{"compound": "monoclinic wolframite ScNbO4", "method": "DFT (r2SCAN)", "total magnetic moment per atom [μ_B/atom]": 0.00}
{"compound": "BNH", "space_group": "Cm, #8", "method": "r2SCAN+rVV10", "density [g/cm³]": 1.62, "cohesive energy per atom [eV atom⁻¹]": 5.32}
{"compound": "V2O5", "space_group": "Fdd2", "method": "DFT (r2SCAN)", "static dielectric constant": 6.2, "measured": "V2O5 (Pmmn): static permittivity 13.84"}
{"compound": "PTeI", "space_group": "R3m, #160", "method": "HSE06+D3", "static dielectric constant": 53.6}
{"compound": "GeSe2", "space_group": "C2/c", "method": "HSE06+D3", "calculated E_g [eV]": 1.74, "measured": "GeSe2 (amorphous): optical gap 2.18 eV (298 K, Tauc gap)"}
{"compound": "CsLuHgTe3", "space_group": "Cmcm, #63", "method": "HSEsol", "remark": "without LO-TO splitting", "maximum zone-center phonon frequency (no LO-TO splitting) [cm⁻¹]": 159}
{"compound": "NiTiO3", "space_group": "R3c, #161", "method": "derived from displacements and Berry phases for the dielectric response (r2SCAN)", "lowest polar transverse optical phonon frequency ω_TO [cm⁻¹]": 210}
{"compound": "Y5Ir2Bi", "space_group": "I4/mcm, #140", "method": "DFT (r2SCAN)", "bulk modulus B_0 [GPa]": 63}
{"compound": "Rb2Si2O5", "space_group": "P-43m", "method": "hybrid DFT (HSE06)", "calculated E_g [eV]": 6.16}
{"compound": "ZnTeO4", "space_group": "Cmmm, #65", "system": "temperature: 300", "method": "Boltzmann equation in PET-MAD, on a structure that the potential relaxed and DFT didn't", "MLIP-BTE ⟨κ_lat⟩ at 300 K [W/(m·K)]": 14.14, "BTE-calculated κ_latt in the direction of easiest heat flow at 300 K (ML interatomic potential) [W/(m·K)]": 22.82, "lowest principal lattice thermal conductivity (LTC) at 300 K from a phonon BTE calculation with a machine learning potential (MLP) [W/(m·K)]": 4.88, "ratio of κ_L along the most conductive direction to that along the least conductive at 300 K (Boltzmann transport, ML interatomic potential)": 4.67, "κ_L,avg (300 K, isotopically pure, BTE, MLIP) [W/(m·K)]": 14.49, "mean relative phonon linewidth at 300 K (BTE, machine-learning potential) [%]": 2.49}
{"compound": "Sr2Te5F2", "space_group": "Cmcm, #63", "method": "DFT (r2SCAN)", "polarization contrast in reflectance at 633 nm [points]": 81}
{"compound": "ScHO", "space_group": "R-3m, #166", "method": "hybrid DFT (HSE06)", "HSE06 BTE lattice thermal conductivity κ_L in the best-conducting direction at 300 K [W/(m·K)]": 8.52}
{"compound": "Ag3TaTe4", "space_group": "P-43m, #215", "system": "temperature: 300", "method": "DFT (r2SCAN)", "largest principal value of the r2SCAN BTE lattice thermal conductivity tensor at 300 K [W/(m·K)]": 2.31, "isotropic average of the lattice thermal conductivity tensor at 300 K without isotopic disorder (phonon Boltzmann equation, r2SCAN meta-GGA) [W/(m·K)]": 2.32, "Γ_4ph/Γ_total of heat-carrying phonons (r2SCAN, 300 K) [%]": 30, "thermal-conductivity-weighted median phonon mean free path at 300 K from r2SCAN BTE calculations [nm]": 104.3, "lattice contribution to the thermal conductivity along a at 300 K (Boltzmann transport, r2SCAN functional) [W/(m·K)]": 2.31, "lattice thermal conductivity along the b axis at 300 K (BTE, r2SCAN) [W/(m·K)]": 2.31}
{"compound": "alpha-Al2O3", "system": "temperature: 300, bands: hse06, carriers: electrons, doping: 19", "method": "AMSET (r2SCAN's bands fitted to HSE06's, with spin-orbit coupling)", "electron mobility at 300 K (AMSET) [cm²/Vs]": 363, "AMSET electron mobility along the second-best axis at 300 K [cm²/Vs]": 370, "ratio of POP to total scattering rate for electrons in the pristine crystal at T = 300 K [%]": 81, "1/τ_POP (electrons, pure crystal, 300 K) [per ps]": 10.1, "μ_e (n = 10¹⁹ cm⁻³, 300 K, AMSET) [cm²/Vs]": 138, "AMSET n-type conductivity at 300 K for n = 10¹⁹ cm⁻³ [S/cm]": 220, "measured": "electron mobility 3 cm²/(V s) (trigonal)"}
{"compound": "ScTiN2", "space_group": "R-3m, #166", "method": "DFT (PBEsol)", "calculated E_g [eV]": 0.00}
{"compound": "MgSc4Ti11N17", "space_group": "P1", "system": "wavelength: 633, thickness: 10", "method": "DFT (r2SCAN)", "volume-normalized absorption cross-section of a small spherical particle in water, averaged over λ = 400–700 nm [μm² per μm³]": 14.6, "volume-normalized absorption cross-section of a small spherical particle in water, averaged over λ = 700–1350 nm [μm² per μm³]": 17.2, "⟨ε_2^inter⟩ (λ = 800–2500 nm)": 24.2}